Calculated properties

* [Ce(C6H4O2)(OH)(H2O)4](aq), distorted pentagonal bipyramidal, doublet, ligand bound by 2 phenolic O; ligand, in any protonation state: catecholate: B3LYP-D4/C-PCM with no outer waters O-H bond length of the most positive H 0.970 Å, zero-point energy 498.5 kJ/mol, coordination number of Ce 7
* Mg-doped monoclinic Hf0.5Zr0.5O2 (P21/c) with Mg on 3.12% of cation sites and charge-compensating vacancies on 1.56% of O sites, clamped to the polar phase's (111) plane at +1% biaxial strain, in its own lowest orientation, one quasi-random Zr16Hf15MgO63 cell: GGA-PBEsol (remark: not checked against measurements) shortest edge of the pseudocubic cell 4.929 Å, middle edge of the pseudocubic cell 5.076 Å, longest edge of the pseudocubic cell 5.293 Å
* clean Ru(0001), inhibitor layer of hexamethyldisilazane (bound by SiMe3(NHSiMe3) → Si2C6H18N* + ½ H2), 1.57 nm² cell: rev-vdW-DF2//r2SCAN+rVV10 (remark: r2SCAN+rVV10 missed its lab check on layers' densities and losses) saturation coverage (until sites run out or further molecules gain over 0.9 eV less than the first) 2.5 molecules per nm²
* pristine NiAl(110) surface, etch step HCl(g) → Cl (on 1 Al and 2 Ni) + H (on 1 Al and 1 Ni) (HCl breaking its H-Cl bond), 0.92 nm² cell: RPBE//r2SCAN+rVV10 (remark: not checked against measurements) adsorption energy before reaction (negative if bound) 0.00 eV, reaction energy (from the separated reactants to the product) -0.52 eV
* NaTaO3 with the perovskite structure, (001) film at -1% biaxial strain, space group Pnma, pseudocubic axes a ≤ b, single domain at 0 K and fixed strain: r2SCAN+rVV10 with PBEsol's Born charges and ε∞ (remark: this method missed its lab check; the soft mode is very sensitive to the pseudopotentials) lowest principal static permittivity 83.9, middle principal static permittivity 89.4, highest principal static permittivity 185
* aqueous half-reaction [CoCl4(H2O)2]⁻ + e⁻ ⇌ [CoCl4]²⁻ + 2 H2O: ωB97M-V/C-PCM//B3LYP-D4 with no outer waters and a literature proton hydration energy (remark: the same calculation in ωB97M-V/SMD missed its lab check; a closed shell was kept, though an open one is lower; a structure keeps a stray imaginary mode) standard reduction potential vs SHE 2.35 V
* freestanding ZrO2 membrane with (001) faces and 8 cation layers, derived from the monoclinic P21/c polymorph, with 2 H2O taken up on each face per 27 Å² cell: PBEsol on r2SCAN+rVV10 geometries (remark: the same calculation in r2SCAN+rVV10 missed its lab check) surface energy (mean of both faces, relative to the crystal and free H2O at 0 K) -0.1 J/m², energy change from the bare film (per H2O taken up, negative if favorable) -1.415 eV
* single F-for-Si substitution 3.8 Å under the mixed Co–Si termination of CoSi2(110): RPBE on rescaled rev-vdW-DF2 geometries (remark: the same calculation in rev-vdW-DF2 missed its lab check on pure metals) substitution energy (F taken from gaseous HF minus ½ H2, Si returned to solid Si) 3.11 eV
* gaseous TiF4(AsH3), name: (arsine)tetrafluorotitanium: ωB97X-D3(BJ) zero-point energy 0.929 eV
* a-InGaZnO4 cooled at a rate of 270 × 10¹² K/s, O atom (neighbours Ga at 1.82 Å (which has 3 O), Ga at 1.84 Å (4 O), Zn at 1.99 Å (4 O); 3.02 Å from the defect) at an O vacancy (charge +1; the missing O was bonded to 1 In, 1 Ga and 1 Zn; nearest metals Zn at 1.7 Å, Ga at 2.1 Å, In at 2.5 Å, Ga at 3.2 Å and Ga at 3.5 Å): LAK on r2SCAN geometries (remark: a learned potential made the glass; this form is never the stable one in HSE06) net s spin on the atom (in its PAW sphere) 0.003 electrons, net p spin on the atom (in its PAW sphere) 0.057 electrons
* aqueous equilibrium [Cu(SO4)(H2O)2]⁻ ⇌ [Cu(SO4)(OH)]²⁻ + H2O + H⁺, ligand, in any protonation state: sulfate: r2SCAN-D4/SMD//B3LYP-D4 with 12 explicit outer waters (remark: the same calculation in ωB97M-V/SMD missed its lab check; the method's mean absolute error on like measurements is 2.6 log units) pKa at 25 °C 7.4
* an intermediate of the gas-phase ligand exchange HfF4 + AlH(CH3)2 → HfHF3 + Al(CH3)2F, singlet, with both the old and the new bonds: ωB97X-D3(BJ) Hf-F distance (bond that the reaction breaks) 2.12 Å, Hf-F Mayer bond order (bond that the reaction breaks) 0.45, Al-H distance (bond that the reaction breaks) 1.74 Å, Al-H Mayer bond order (bond that the reaction breaks) 0.41, Hf-H distance (bond that the reaction forms) 1.99 Å, Hf-H Mayer bond order (bond that the reaction forms) 0.54
* gaseous W(NtBu)2(NH2)2: PBE0-D3(BJ) shortest W-N distance (centre to ligand) 1.751 Å, longest W-N distance (centre to ligand) 1.959 Å, intrinsic atomic orbital charge on the central W 1.53 e, Bader charge on the central W 2.59 e
* hexagonal niobium sulfide NbS (space group P-6m2, no. 187): r2SCAN + Boltzmann transport (remark: this method missed its lab check) phonon-limited resistivity at 373 K (along a) 30.4 μΩ cm, phonon-limited resistivity at 373 K (along c) 16.9 μΩ cm, phonon-limited resistivity at 373 K (averaged over directions) 24.0 μΩ cm
* cubic beryllium telluride BeTe (space group F-43m, no. 216), 3-layer microtwin on (111), both faces together: PBEsol on r2SCAN geometries (remark: not checked against measurements) fault energy 10.2 mJ/m²
* pristine TiN(100), reaction MoCl5 → MoCl4* + Cl* at a full inhibitor layer of 1-hexyne (bound by BuCCH → C6H9* + ½ H2; 5.6 per nm²), less one molecule per cell,, 1.78 nm² cell, gas at 10 Pa: transition-state theory on rev-vdW-DF2//r2SCAN+rVV10 (remark: not checked against measurements; from a constrained structure, not a true saddle; other bonds change too; the inhibitors move aside, over an unknown barrier; the top may be a constrained point on the way into the layer; with estimated vibrations) log10 of the reverse rate constant in s⁻¹ (400 °C) -7.1
* beta-Si3N4 (space group P63/m), Ge on Si's site, net spin 1 μB at charge -1 and 0 μB at charge -2: HSE (remark: one charge is never the lowest (negative U); it has rearranged away from the named sites; other motions may carry the capture; one vibration describes it poorly; such barriers missed their lab check, and real ones can be far lower) Marcus capture barrier (hole capture at charge -2) 0.28 eV
* bare (010) face of beta-phase Ga2O3, reaction Ga* + 3 HCl(g) + 2 pyridine(g) → Ga vacancy holding 3 H + GaCl3(py)2(g) (py = pyridine) at a top Ga atom (originally bonded to 3 O), 1.37 nm² cell: rev-vdW-DF2//r2SCAN+rVV10 (remark: not checked against measurements; the surface is metastable, as it has a lower form) overall reaction energy per atom removed -5.64 eV
* CHCHCHC adsorbed on Ir(111): rev-vdW-DF2 shortest bond from adsorbate C to surface Ir 1.99 Å, longest C-C bond length within the adsorbate 1.50 Å, C-H bond length within the adsorbate 1.10 Å
* a-In–Ga–Zn–O with cation ratio In:Ga:Zn = 1:4:1, O atom (bonded to 3 Ga at 1.81 to 1.94 Å), defect-free, quenched sample 2: LAK on r2SCAN geometries (remark: such values missed their lab check; a learned potential made the glass) quadrupole coupling C_Q of ¹⁷O 3.37 MHz
* a-In–Ga–Zn–O with cation ratio In:Ga:Zn = 2:1:2, O atom (bonded to 2 In, 1 Ga and 1 Zn; 2.36 Å from the defect) at interstitial H (charge -1; as a hydroxyl; nearest metals Zn at 2.5 Å, In at 2.6 Å, Ga at 2.6 Å, Zn at 2.6 Å and Zn at 2.7 Å): HSE06 on r2SCAN geometries (remark: such values missed their lab check; a learned potential made the glass; it may ionize in a larger cell; metals trap two of the electrons, and in HSE06 such forms are almost never as stable as charge +1) quadrupole coupling C_Q of ¹⁷O 2.89 MHz
* wurtzite CoO(0001) with 5.7 bridging OH per nm² (a model of cobalt's native oxide) versus methylated amorphous SiO2 (a model of SiOCH), with 2.8 Si-CH3 and 1.4 OH per nm², initial uptake of tricarbonyl(2,3-dimethylbutadiene)ruthenium with no inhibitor, precursor at 10 Pa: transition-state theory on rev-vdW-DF2//r2SCAN+rVV10 (no better than guessing on published processes) (remark: this method missed its lab check on sticking probabilities; first steps on ideal surfaces, not a film's selectivity; one patch of a glass that a learned potential made; the limits are for a further step that takes 1 s or no time; the slab may have a lower form; this approach missed its lab check on selectivity; this method nearly closes the oxide's gap; uptake on SiOCH may be too low; uptake on oxidised Co may be too low) lower limit of log10 of the uptake rate on oxidised Co over that on SiOCH (150 °C) 0.9, lower limit of log10 of the uptake rate on oxidised Co over that on SiOCH (250 °C) 0.6, lower limit of log10 of the uptake rate on oxidised Co over that on SiOCH (350 °C) 0.6, upper limit of log10 of the uptake rate on oxidised Co over that on SiOCH (150 °C) 2.4, upper limit of log10 of the uptake rate on oxidised Co over that on SiOCH (250 °C) 4.2, upper limit of log10 of the uptake rate on oxidised Co over that on SiOCH (350 °C) 4.0
* gas-phase dissociative ionization e⁻ + CuCp(N2) → Cu(N2)⁺ + Cp + 2 e⁻: r2SCAN-D4//ωB97X-D3(BJ) (remark: not checked against measurements) thermochemical threshold energy at 0 K 10.74 eV
* one bromine atom replacing a host atom 4.0 Å beneath the (0001) face of ferromagnetic cobalt: rev-vdW-DF2 height of Br above the clean surface's top atoms -3.95 Å, displacement of Br from the lattice site 0.02 Å, distance from Br to the nearest Co 2.53 Å, Bader charge of Br -0.41 e, change in the slab's magnetic moment -1.4 μB, largest displacement of a host atom 0.17 Å
* dissociation of adsorbed SiO into adsorbed O and Si on Si-terminated tetragonal WSi2(112): rev-vdW-DF2 O-Si distance in the transition state (breaking bond) 2.49 Å, magnitude of the transition state's imaginary frequency (rigid slab) 38 cm-1, net Bader charge on the adsorbate in the transition state -1.21 e, zero-point correction to the forward barrier -0.02 eV
* gas-phase dissociation ZnMe(SMe) → Zn(SMe) + CH3: r2SCAN-D4//ωB97X-D3(BJ) (remark: not checked against measurements) bond dissociation energy at 0 K 2.89 eV
* a-SiO2 with a surface OH coverage of 4.1 per nm², reaction Mo(cht)(CO)3 → Mo(cht)(CO)2* + CO (Mo(cht)(CO)3 = tricarbonyl(cycloheptatriene)molybdenum) at a full inhibitor layer of butylphosphonic acid (bound by BuPO3H2 + OH* → PC4H10O3* + H2O; 3.4 per nm²), 1.45 nm² cell, gas at 10 Pa: transition-state theory on r2SCAN+rVV10 (remark: not checked against measurements; from a constrained structure, not a true saddle; one patch of a glass that a learned potential made; the slab has a lower form; with estimated vibrations) log10 of the prefactor of the reaction from the adsorbed state in s⁻¹ (250 °C) 12.8, log10 of the rate constant of the reaction from the adsorbed state in s⁻¹ (250 °C) -23.1
* dissociation of adsorbed CH3CH2CH3 into adsorbed CH3CH2CH2 and H on Si/Ti-terminated C54 TiSi2(131) (a < b < c setting): r2SCAN+rVV10//rev-vdW-DF2 (remark: not checked against measurements) reaction energy (each species adsorbed separately) 0.21 eV
* an N dangling bond (backed by two Si and one Ga) near the interface of Si3N4 on the polar faces of Al0.25Ga0.75N, 1.1 Å into the amorphous Si3N4 from interface 1, the metal face, (0001), of Al0.25Ga0.75N against Si3N4, Fermi level at the VBM of Al0.25Ga0.75N, against H2 molecules: r²SCAN (remark: one site in one model; not checked against measurements) formation energy from the H-passivated site (charge +1) 0.98 eV, formation energy from the H-passivated site (charge 0) 1.70 eV, formation energy from the H-passivated site (charge -1) 3.03 eV
* aqueous-phase conversion of [TiF(H2O)5]³⁺ to [TiF2(H2O)4]²⁺ by coordination of F⁻ and loss of H2O: DLPNO-CCSD(T)/CBS//B3LYP-D4 plus ωB97M-V/SMD solvation with no outer waters (remark: the same calculation in ωB97M-V/SMD missed its lab check; the method's mean absolute error on like measurements is 9.5 log units) log10 of the binding constant at 25 °C 37.6
* the aqueous cleavage of the Si-N bond of Si(NHSiH3)3-NH2 (a cluster model of silicon nitride) by HF with H3O⁺, 3 further explicit waters, etchant at 1 mol/L, its parts already together, associative path: ωB97M-V/SMD//B3LYP-D4 (remark: this method missed its lab check; the change with temperature is unreliable; ωB97M-V's Si-N barriers are far below those from measured etch rates) Gibbs energy barrier at 80 °C (largest rise from the reactants or any minimum reached first) 39.3 kJ/mol, log10 of the Eyring rate per bond in s⁻¹ (80 °C, 1 mol/L of preassociated etchant) 7.0
* a-In–Ga–Zn–O with cation ratio In:Ga:Zn = 1:1:2, Zn atom (bonded to 3 O; to 4 O without the defect; 2.50 Å from the defect) at an O vacancy holding one H (charge +1; as H on metal; the missing O was bonded to 1 Ga and 2 Zn; nearest metals Ga at 1.8 Å, Zn at 2.0 Å, Zn at 2.5 Å, Zn at 3.5 Å and Zn at 3.7 Å): HSE06 on r2SCAN geometries (remark: such values missed their lab check; a learned potential made the glass) quadrupole coupling C_Q of ⁶⁷Zn 48.1 MHz